rev-vdW-DF2 run on cyclo[C(C)CCHCHCHCH]* + O* → cyclo[C(C)CCCHCHCH]* + OH* on Ru(10-15) (remark: not checked against measurements) finished: surface reaction energy ΔE, each adsorbate in its own cell = 0.76 eV
ωB97X-D3(BJ) run on gaseous MoS3, name: molybdenum trisulfide finished: harm. freq. (mode 1/6, ascending) = 167 cm-1, harm. freq. (mode 2/6, ascending) = 195 cm-1, harm. freq. (mode 3/6, ascending) = 195 cm-1, harm. freq. (mode 4/6, ascending) = 586 cm-1, harm. freq. (mode 5/6, ascending) = 593 cm-1, harm. freq. (mode 6/6, ascending) = 593 cm-1
scalar-relativistic CCSD(T) run on isolated neutral Na–V diatomic system, lowest-lying state found, measured from the free-atom dissociation limit (remark: not checked against measurements) finished: interaction energy ΔE_int at 0.45 Å = 764.7 eV, interaction energy ΔE_int at 0.5 Å = 552.7 eV, interaction energy ΔE_int at 0.6 Å = 309.8 eV, interaction energy ΔE_int at 0.7 Å = 190.4 eV, interaction energy ΔE_int at 0.8 Å = 126.1 eV, interaction energy ΔE_int at 0.9 Å = 86.32 eV
HSE06 on r2SCAN geometries run on InGaZnO4 (amorphous, quench rate = 270 K/ps), O atom (of a hydroxyl; neighbours Zn at 2.05 Å (which has 4 O), Ga at 2.06 Å (5 O), In at 2.59 Å (6 O); H at 0.976 Å; 0.98 Å from the defect) at interstitial H (charge +1; as a hydroxyl; nearest metals Ga at 2.4 Å, Zn at 2.5 Å, Zn at 2.6 Å, In at 2.9 Å and Zn at 2.9 Å) (remark: such values missed their lab check; a learned potential made the glass; includes a lasting rearrangement of the glass) finished: ¹⁷O quadrupolar coupling constant C_Q = -5.18 MHz, quadrupole asymmetry parameter η = 0.70
r2SCAN-D4//ωB97X-D3(BJ) run on the gas-phase oxidative addition Ru(tmm)(CO)2 + SiH2Cl2 → Ru(SiH2Cl)(tmm)Cl(CO)2, tmm: trimethylenemethane (remark: the same calculation in ωB97M-V missed its lab check on activation energies) finished: enthalpy barrier at 298 K with respect to the free reactants on the singlet potential energy surface = -15.2 kJ mol⁻¹
ωB97X-D3(BJ) run on pre-reaction complex of the gas-phase ligand exchange InF3 + SiH2Cl2 → InClF2 + SiH2ClF, spin multiplicity 1 finished: distance between the Si and F atoms that become bonded in the reaction = 2.42 angstrom, Mayer bond order (MBO) of the Si–F bond created during the reaction = 0.17
RPBE + transition-state theory with r2SCAN vibrations run on PdAl in P2_13, no. 198, 0.2 at% Al above stoichiometry (remark: the same calculation in r2SCAN missed its lab check on diffusion in compounds) finished: E_a(D_f.u., 300 °C) for net transport of whole formula units, non-tracer = 2.78 eV, lg(D/(cm²/s)) for net, non-tracer transport of entire formula units, T = 100 °C = -38.1, lg(D/(cm²/s)) for net, non-tracer transport of entire formula units, T = 300 °C = -25.3, lg(D/(cm²/s)) for net, non-tracer transport of entire formula units, T = 400 °C = -21.6
GGA-PBEsol run on Mo in Im-3m, Pd on Mo's site at the 1/2⟨111⟩ edge dislocation, Burgers vector 1/2⟨111⟩, line along ⟨112⟩, glide plane (110), one defect per 7.7 Å of line finished: Pd nearest-neighbour distance at the dislocation core = 2.51 angstrom, Löwdin Q(Pd), core site = 0.30 e, distance from the dislocation core center to the most stable site = 0.7 angstrom, excess Voronoi volume of its most stable site in the clean dislocation core = -3.3 %
HISS run on an N dangling bond (backed by two Si) near the interface of Si3N4 on Si(111), 3.1 Å into the amorphous Si3N4 from interface 2 (remark: one site in one model; shallow levels aren't counted) finished: thermodynamically stable charge state across the entire band gap of Si = -1 e
PBE0-D3(BJ)/SMD//B3LYP-D4 run on Si–O bond-breaking step in the wet etching of SiO2 (modeled by the Si(OSiH3)2F-OSiH3 cluster) by aqueous HF with acetic acid, reactants plus 3 explicit H2O, preformed etchant complex conc. 1 M, associative mechanism (remark: this method missed its lab check) finished: ΔG‡ at 25 °C (maximum rise in G from the reactants or any prior minimum) = 52.3 kJ mol⁻¹, decadic logarithm of the Eyring–Polanyi rate per bond in s⁻¹ at 25 °C with the pre-formed etchant complex at 1 mol dm⁻³ = 3.6
LAK on r2SCAN geometries run on amorphous In-Ga-Zn oxide (In:Ga:Zn = 4:1:1), O atom (bonded to 3 In and 1 Ga; 2.65 Å from the defect) at an O vacancy holding one H (charge -1; as H on metal; the missing O was bonded to 3 In and 1 Zn; nearest metals Ga at 1.7 Å, In at 1.7 Å, In at 2.5 Å, In at 2.9 Å and Zn at 3.2 Å) (remark: such values missed their lab check; a learned potential made the glass; metals trap two of the electrons, and in HSE06 such forms are almost never as stable as charge +1) finished: ¹⁷O quadrupolar coupling constant C_Q = 2.42 MHz
r2SCAN ΔSCF run on α-Al2O3 in R-3c, interstitial Ir, charge -1, atom: Ir with 3 O at 1.99 to 2.41 Å and 3 Al at 2.20 to 2.29 Å, part of the defect (remark: such values missed their lab check, which had only other elements; the frozen core may make Ir's shifts too large) finished: Ir 4f BE shift referenced to the iridium-on-aluminum defect with charge 0 = -3.86 eV, initial-state component of the Ir 4f XPS chemical shift, referenced to iridium substituting for aluminum in the 0 charge state = -3.59 eV, final-state screening term in ΔE_B(Ir 4f) relative to Ir_Al(q = 0) = -0.27 eV
r²SCAN run on single F-for-O substitution in an amorphous oxide with cation composition In:Ga:Zn = 1:4:1, q = +1, fluoride, d(F–Ga) = 1.85 Å, 2.08 Å, 2.28 Å (remark: a learned potential made the glass) finished: highest harmonic LVM wavenumber of the defect in a rigid host = 510 cm-1, net charge on that F (Bader partitioning) = -0.79 e
r2SCAN+rVV10 on r2SCAN geometries run on added Al atom in a-La2Si2O7, charge state +1, averaged over cells (remark: not checked against measurements; a learned potential made the glass; a saddle is unconfirmed; a lower path may be missing) finished: effective migration barrier over 10 Å, measured from the lowest site = 3.56 eV
rev-vdW-DF2 run on CH3CH2CH3(ads) → CH3CH2CH2(ads) + H(ads) on IrAl(110) with mixed Al/Ir termination finished: C–H distance in the transition state, breaking bond = 1.51 angstrom, TS imaginary mode frequency with a frozen slab (absolute value) = 760 cm-1, net Bader charge of the adsorbate at the transition state = -0.04 e, ZPE(TS) − ZPE(reactant state) = -0.08 eV
DD-RSH-CAM run on trigonal Te in P3_121, no. 152, Al interstitial defect (Al_i) (remark: a charge may not be stable; a lower state may be missing; a further charge may be stable; this method missed its lab check) finished: most positive stable charge state = 3 e